Ga vacancy near the pseudomorphic Al<sub>0.25</sub>Ga<sub>0.75</sub>N/GaN(0001) interface, GaN (0001) Ga-face against Al<sub>0.25</sub>Ga<sub>0.75</sub>N, interface 1, 3.6 Å into GaN, site bonded to 4 N by HSE06 (remark: one site in one model) => net spin moment of the cell at charge -3 0.00 μB, d(N–N), shortest across the vacancy in the -3 charge state 3.49 angstrom
amorphous Ga-Zn-O with Ga:Zn = 5:1, O atom (neighbours Ga at 1.85 Å (which has 4 O), Ga at 1.88 Å (5 O), Zn at 2.02 Å (4 O)), quenched sample no. 1, free of defects, convolved with a 1 eV broadening function, energies calibrated on the observed peak of ZnO by r2SCAN with a full core hole (remark: such values missed their lab check; a learned potential made the glass) => leading-edge position of the O K-edge XAS at σ<sub>abs</sub> = 0.25 Mb 532.53 eV, O K-edge absorption centroid position in the 528–548 eV window 538.69 eV, energy position of peak 1 of 3 in the O K-edge X-ray absorption near-edge structure 534.0 eV, photon energy of O K-edge absorption peak 2 of 3 537.3 eV, E<sub>peak</sub> (O K-edge absorption, peak 3 of 3) 540.6 eV
α-Al<sub>2</sub>O<sub>3</sub>, substitutional copper impurity at the aluminum site, total spin moment of 1 μB in the +1 charge state and 2 μB in the 0 charge state by HSE06 + one-dimensional multiphonon theory (remark: other routes probably dominate; such values missed their lab check badly, and real capture can be far faster) => direct NMP hole capture cross section, 300 K, charge state 0 6.8e-20 cm², direct NMP hole capture cross section, 150 K, charge state 0 8.7e-20 cm², direct NMP hole capture cross section, 450 K, charge state 0 6.6e-20 cm², hole capture coefficient C<sub>p</sub> at room temperature by direct multiphonon capture, initial charge state 0 5.4e-13 cm³/s, E<sub>a</sub>(σ<sub>p</sub>) near 300 K, q = 0 before capture 0.00 eV
TiN(111) with NH adsorbed at 100% of the lattice positions that the next N atoms would occupy, Ti atom (in C6H18N3Ti; bonded to 3 N, and to 3 N of the surface) of the adsorbed product of the step N-Ti(NEtMe)3* + NH3 → N-Ti(NH2)(NEtMe)2* + HNEtMe (earlier: Ti(NEtMe)4 binds at N-H and loses NEtMe as HNEtMe), adsorbate coverage of 1.08 per nm² by PBEsol ΔSCF on r2SCAN+rVV10 geometries (remark: not checked against measurements; an idealized termination; the product may have lower forms; less sure for a transition metal in a compound) => core-level Ti 2p3/2 binding-energy shift (relative to Ti bonded to 4 N in gaseous Ti(NEtMe)4, after adding the adsorbate-free surface's work function) -2.07 eV
otherwise hydrogen-covered Si<sub>0.25</sub>Ge<sub>0.75</sub>(001)-(2×1) surface, epitaxially strained to the Si lattice parameter (−3.0%), reaction Ge2H6(g) → GeH3* + GeH3* (dissociative adsorption) at the two atoms of one dimer (bare Si and bare Si), 2.36 nm² supercell by r2SCAN+rVV10 (remark: not checked against measurements; one random arrangement of the alloy) => reactant adsorption energy (negative if bound) -0.55 eV, ΔE<sub>rxn</sub> from the separated reactants to the product -2.64 eV
amorphous Ga-Zn-O with Ga:Zn = 1:1, O atom (bonded to 1 Ga and 2 Zn; to 1 Ga and 3 Zn without the defect; 2.42 Å from the defect) at interstitial H (charge +1; as a hydroxyl; nearest metals Zn at 2.3 Å, Zn at 2.4 Å, Zn at 2.4 Å, Zn at 2.6 Å and Ga at 3.6 Å) by LAK on r2SCAN geometries (remark: such values missed their lab check; a learned potential made the glass; the sign means little, as η is near 1) => ¹⁷O NMR quadrupolar coupling parameter C_Q -3.50 MHz
a single Si adatom on monolayer 1T-SnS2 by PBEsol (remark: the same calculation in r2SCAN+rVV10 missed its lab check on barriers) => minimum activation energy for surface diffusion by hopping 0.424 eV
a-HfO<sub>2</sub>-coated a-In<sub>3</sub>GaZn<sub>2</sub>O<sub>8</sub>, O atom (bonded to 4 Hf at 2.21 to 2.32 Å; 2.9 Å from the defect's centre; 3.2 Å into the amorphous HfO2 from the interface) at an O vacancy (charge +2; 0.4 Å into the amorphous HfO2 from the interface) in a stack by r2SCAN ΔSCF on HSE06 geometries (remark: atoms' shifts narrowly missed their lab check; one small model of the interface; includes a wider rearrangement of the stack; atoms move off their sites) => change in the same atom's O 1s binding energy on introducing the defect 0.29 eV
interfacial diffusion of H at the Mo(110)/β-Si<sub>3</sub>N<sub>4</sub>(0001) coincidence interface, surface cell ratio 15:2, misorientation 19.5°, ε1 = 3.6% and ε2 = 1.5% in Si<sub>3</sub>N<sub>4</sub> by RPBE (remark: the same calculation in r2SCAN missed its lab check; an idealized interface) => Q ∥ [-111] (incl. any defect formation) 1.09 eV, Q ∥ [1-12] (incl. any defect formation) 0.84 eV, activation energy in the easiest direction minus the bulk value 0.68 eV, Q<sub>gb</sub> − Q<sub>v</sub> + E<sub>seg</sub> (minimum over directions, E<sub>seg</sub> < 0 for segregation) -0.35 eV
hexagonal La2O3 (space group P-3m1), N on O's site next to N on O's site, charge -1, spin 1/2, on the O site with 6 La at a mean 2.73 Å and the O site with 4 La at a mean 2.39 Å, about Cs symmetry, nucleus: N with 4 La at 2.34 to 2.39 Å, part of the defect, 3.12 Å from the atom with the most spin by HSE06 (remark: this charge is never the stable one) => ¹⁴N principal hyperfine coupling constant (smallest in magnitude) 0.08 MHz, ¹⁴N HFC principal value A<sub>ii</sub> (second largest in magnitude) 0.11 MHz, largest-magnitude principal value of the ¹⁴N hyperfine tensor 8.75 MHz, core-polarization contribution to the ¹⁴N isotropic hyperfine coupling constant -2.95 MHz
monoclinic Ni<sub>3</sub>Sn<sub>4</sub> (space group C2/m), (010) single crystal, transport along [001], fully diffuse surface scattering (p = 0) by r2SCAN + a Boltzmann size-effect model (remark: not checked against measurements; its bulk resistivity comes from a calculation that missed its lab check) => electrical resistivity at T = 295 K for a square cross-section interconnect line with 5 nm width 33.8 μΩ cm, electrical resistivity at T = 295 K for a square cross-section interconnect line with 10 nm width 24.4 μΩ cm, electrical resistivity at T = 295 K for a square cross-section interconnect line with 20 nm width 19.4 μΩ cm
decomposition of Si<sub>3</sub>H<sub>8</sub>* to SiH<sub>3</sub>SiHSiH<sub>3</sub>* + H* on Co/Si-terminated CoSi(100) preloaded with 1.9 (EtCp)/nm², supercell area of 1.56 nm² by r2SCAN+rVV10//rev-vdW-DF2 (remark: the same calculation in rev-vdW-DF2 missed its lab check on clean surfaces' barriers; the barrier may be too high, as the path starts above the reactants' lowest state; the slab's lower magnetic state isn't used; the clean surface's cell may differ in width; the clean surface's value is doubtful) => coverage-induced shift of the transition-state energy from its clean-surface value, both relative to the gas phase 0.87 eV
amorphous mixed oxide of indium, gallium and zinc in the atomic proportions 1:3:2, O atom (bonded to 1 In and 2 Ga; 2.90 Å from the defect) at an O vacancy (charge +2; the missing O was bonded to 1 In, 1 Ga and 2 Zn; nearest metals Ga at 1.9 Å, Zn at 2.3 Å, Zn at 2.3 Å, In at 2.8 Å and Zn at 3.4 Å) by LAK on r2SCAN geometries (remark: such values missed their lab check; a learned potential made the glass) => ¹⁷O NMR quadrupolar coupling parameter C_Q 4.81 MHz
Al3Sc (space group Pm-3m), randomly placed Ag atoms on Al sites, 2.9 per 100 lattice sites, or 4% of the Al sites by PBEsol => root-mean-square displacement of atoms from their ideal lattice positions 0.03 angstrom, peak principal strain w.r.t. the perfect crystal of equal volume, any cell, error up to 2 percentage points 0.2 %
amorphous mixed oxide of indium, gallium and zinc in the atomic proportions 2:1:3, O atom (bonded to 2 In and 1 Zn; 2.46 Å from the defect) at an O vacancy with two H 3.6 and 3.9 Å away (charge +2; as one H on metal and a hydroxyl; the missing O was bonded to 1 In and 3 Zn; the metals nearest to the vacant site are Zn at 1.7 Å, Zn at 2.2 Å, Zn at 2.2 Å, In at 2.5 Å and Zn at 3.0 Å) by r²SCAN (remark: such values missed their lab check; a learned potential made the glass) => ¹⁷O NMR quadrupolar coupling parameter C_Q 5.47 MHz, EFG tensor asymmetry 0.64
non-crystalline Ga<sub>2</sub>O<sub>3</sub>, O atom (neighbours Ga at 1.85 Å (which has 5 O), Ga at 1.92 Å (4 O), Ga at 1.96 Å (4 O); 2.35 Å from the defect) at an O vacancy holding one H (charge -1; as H on metal; the missing O was bonded to 3 Ga; nearest metals Ga at 1.5 Å, Ga at 1.7 Å, Ga at 2.0 Å, Ga at 3.1 Å and Ga at 3.3 Å) by HSE06 ΔSCF on r2SCAN geometries (remark: not checked against measurements; a learned potential made the glass; metals trap two of the electrons; without the cell's charged background, about 0.2 eV higher per unit of positive charge) => O 1s core-level binding energy shift relative to the O average in the defect-free film -0.52 eV
amorphous mixed oxide of indium, gallium and zinc in the atomic proportions 10:1:1, O atom (neighbours In at 2.05 Å (which has 4 O), Zn at 2.08 Å (5 O), In at 2.20 Å (6 O), In at 2.26 Å (6 O); 1.77 Å from the defect) at an O vacancy (charge +2; the missing O was bonded to 4 In; nearest metals In at 2.0 Å, In at 2.2 Å, In at 2.3 Å, In at 2.3 Å and Ga at 3.4 Å), 1 eV broadening, energies calibrated against the measured ZnO peak by r2SCAN with a full core hole (remark: not checked against measurements; a learned potential made the glass) => O K-edge absorption cross section at the 1st of 4 peaks 0.91 Mb, peak absorption cross section at the oxygen K edge (2nd peak out of 4) 0.88 Mb, O K-edge XANES peak cross-section (peak 3 of 4) 0.30 Mb, maximum cross-section of the 4th of 4 peaks in the O K-edge absorption spectrum 0.37 Mb
substitutional Sn on an Ga site near the amorphous Al<sub>2</sub>O<sub>3</sub>/amorphous InGa<sub>3</sub>Zn<sub>2</sub>O<sub>8</sub> interface, within a-InGa<sub>3</sub>Zn<sub>2</sub>O<sub>8</sub>, 0.7 Å beyond interface 1, first shell of 4 O by HSE06 (remark: one site in one model; the glass itself may hold the carrier; includes a wider rearrangement of the stack; not converged with the cell's size; this method missed its lab check; includes rebonding) => ΔQ (+1/-1) 25.1 amu^½ Å
hexagonal Pd<sub>2</sub>Si (space group P-62m), substitutional aluminum impurity at the palladium site, most stable of the symmetry-inequivalent sites, chemical-potential limits from the pure elements or the onset of spontaneous vacancies, other compounds neglected by PBEsol on r2SCAN geometries (remark: not checked against measurements) => defect formation energy of dissolved Al, Pd-rich chemical potentials, bulk Al reference 0.43 eV, defect formation energy of dissolved Al, Si-rich chemical potentials, bulk Al reference -0.71 eV
bare Cu2O(111), reaction InMe3 → InMe2* + Me* (dissociative adsorption), 1.24 nm² cell by r2SCAN+rVV10 (remark: the reference surface relaxed to a lower form; the surface rearranged as it relaxed) => saddle-point distance R(In···O) of the bond formed in the reaction 2.28 angstrom, saddle-point distance R(C···Cu) of the bond formed in the reaction 2.04 angstrom, saddle-point distance R(In···C) of the bond broken in the reaction 2.37 angstrom, lower bound on the magnitude of the unstable-mode frequency at the transition state 271 cm⁻¹
interstitial Sb in amorphous AlN, in charge state +1, E<sub>F</sub> = (E<sub>VBM</sub> + E<sub>CBM</sub>)/2, averaged over the most favourable site per cell by DD-PBE0 on r2SCAN geometries (remark: not checked against measurements; a learned potential made the glass; the glass settled further in some cells) => E<sub>sol</sub> (ref. free Sb atom) -0.31 eV
hydroxylated monoclinic HfO<sub>2</sub>(-111) surface (2.3 terminal OH/nm², 2.3 bridging OH/nm²), adsorbed product of the step O-SiH2(NHtBu)* + H2O → O-SiH2(OH)* + tBuNH2 (earlier: SiH2(NHtBu)2 binds at O-H and loses NHtBu as tBuNH2), adsorbate coverage of 0.76 per nm² by r2SCAN on r2SCAN+rVV10 geometries (remark: the product may have lower forms) => vacuum level with the adsorbate relative to that of the adsorbate-free surface -0.17 eV
GaAs, complex formed by a substitutional silicon impurity at the arsenic site and gallium on the arsenic site, charge +1, spin 1, about Cs symmetry, nucleus: As with 4 Ga at 2.42 to 2.47 Å, 4.03 Å from the atom with the most spin, mean of 2 alike by r2SCAN on HSE06 geometries (remark: the ground state is unsure; the isotropic part lacks core polarization; in a test radical the isotropic part was over 25% off the all-electron value) => isotropic part of the ⁷⁵As hyperfine interaction 13.0 MHz, ⁷⁵As anisotropic hyperfine constant b (A∥ = a + 2b) 11.0 MHz
Si, complex formed by substitutional tellurium and substitutional tellurium, defect charge of 0 by r²SCAN (remark: such values missed their lab check; one k-point can split like atoms by about 0.3 eV; the frozen core may make Si's shifts 10 to 20% too large) => initial-state Si 2p core-level binding energy shift relative to the pristine crystal, averaged over 2 atoms at 3.1 Å from the defect center (lower value of 2 inequivalent site types at that distance) 0.34 eV, Si 2p BE shift vs. defect-free bulk in the initial-state approximation (single atom 3.1 Å from the defect centre, higher-valued of 2 environments at this distance) 0.43 eV, mean initial-state Si 2p binding energy shift of 3 atoms at 3.5 Å from the defect centre, relative to the pristine crystal 0.65 eV, mean initial-state Si 2p binding energy shift of 2 atoms at 4.2 Å from the defect centre, relative to the pristine crystal 0.21 eV, mean initial-state Si 2p binding energy shift of 3 atoms at 4.6 Å from the defect centre, relative to the pristine crystal 0.04 eV, mean initial-state Si 2p binding energy shift of 3 atoms at 5.2 Å from the defect centre, relative to the pristine crystal 0.05 eV
AlN, complex formed by a substitutional zirconium impurity at the aluminum site and a substitutional boron impurity at the aluminum site, charge +1, atom: N with 1 B at 1.68 Å, 2 Al at 1.94 to 1.95 Å and 1 Zr at 2.07 Å, 1.7 Å from the defect by PBEsol ΔSCF on r2SCAN geometries (remark: such values missed their lab check) => N 1s core-level shift relative to the perfect crystal 0.67 eV
(0001)-oriented beta-Si<sub>3</sub>N<sub>4</sub> with 6.0 OH plus 6.0 NH per nm² of surface, one impact of a neutral 25 eV Ar atom, incident along the normal, aimed at a point 0.1 Å from the highest Si atom, on a line that passes 0.96 Å from O 1.2 Å above the top and 1.84 Å from H 1.1 Å above the top, slab at 0 K, at the moment of the greatest force on the projectile by r2SCAN molecular dynamics (remark: the total energy wasn't well conserved; one trajectory, not a mean) => projectile's kinetic energy 16.28 eV
amorphous In-Ga-Zn oxide (In:Ga:Zn = 1:1:2), Zn atom (bonded to 4 O; 2.80 Å from the defect) at interstitial H (charge +1; as a hydroxyl; nearest metals Zn at 2.4 Å, Zn at 2.4 Å, Zn at 2.5 Å, In at 2.7 Å and Zn at 2.8 Å) by r²SCAN (remark: such values missed their lab check; a learned potential made the glass; includes a lasting rearrangement of the glass; the sign means little, as η is near 1) => C_Q(⁶⁷Zn) -15.7 MHz, EFG tensor asymmetry 0.92
H-terminated Si(001)-(2×1) under −1.5% biaxial strain, neutral Bi atom on Si's site, 2.29 nm² supercell by r2SCAN+rVV10 => avg. Bi-host bond length (Bi in atomic layer 2) 2.71 angstrom, mean nearest-neighbour Bi–host distance in the third atomic layer, between dimer rows 2.65 angstrom, mean Bi–host bond length in the third atomic layer (under a dimer row) 2.62 angstrom, mean host–Bi bond length for substitutional Bi in the fourth atomic layer between the dimer rows 2.64 angstrom, mean host–Bi bond length for substitutional Bi in the fourth atomic layer under a dimer row 2.59 angstrom, mean distance from bismuth in the sixth atomic layer to its bonded host neighbours 2.61 angstrom
HfZrO<sub>4</sub> (space group Pc), complex formed by an interstitial hydrogen atom and a substitutional scandium impurity at the hafnium site, total spin moment of 0 μB in the 0 charge state and 1 μB in the -1 charge state by HSE06 (remark: one charge is never the lowest (negative U); the host also self-traps holes; such values missed their lab check) => emission linewidth at 0 K for hole capture by the -1 charge state 0.62 eV
InN:Sn (P6₃mc) with [Sn] = 4.5×10²⁰ cm⁻³ (1.39% of In sites), periodic neutral impurities, r2SCAN lattice of the undoped host, spin-orbit coupling neglected by TASK on r2SCAN geometries (remark: not checked against measurements) => electron–dopant coupling strength (RMS matrix element × cell volume, Δk = 0.37 Å⁻¹, 0.90 eV from the CB edge) 60 eV Å³
initially bare anatase TiO<sub>2</sub>(001) after replacing 0.8 O per nm² with S, 1.28 nm² supercell by HSE06//r2SCAN+rVV10 (remark: the starting surface has a lower form) => change in vacuum level on surface modification, aligned to the potential in the slab interior 0.37 eV
antiparallel MgBr<sub>2</sub>/ZrSe<sub>2</sub> heterobilayer (MgBr<sub>2</sub> on top) sliding from AbC AcB to AbC BaC stacking, atomic planes listed from the bottom, A/B/C for anions, layers strained to share one in-plane unit cell by r2SCAN+rVV10 (remark: not checked against measurements) => barrier height for sliding out of AbC AcB stacking 15.97 meV per unit cell, sliding energy barrier per unit area, starting from AbC AcB stacking 1.276 meV Å⁻², barrier height for sliding out of AbC BaC stacking 8.18 meV per unit cell, peak interlayer shear stress out of AbC AcB stacking 270 MPa